NaBa2Al2H11 in I4/mmm
functional: r2SCAN shifted to the HSE06 gap
refractive index at long wavelengths: 1.86
electronic permittivity: 3.45
refractive index at 589 nm: 1.92
birefringence at long wavelengths: 0.041
birefringence at 589 nm: 0.052
Abbe number: 21